Computed values

germanium at the Σ9 (221)[1-10] symmetric tilt grain boundary in bcc molybdenum (Mo substitutional site, 2.7 Å off the boundary plane, 1 solute/0.89 nm²) was studied in r2SCAN (remark: this method missed its lab check), where its solute segregation energy, referenced to a substitutional site in bulk Mo (negative values favour segregation) equals -0.36 eV.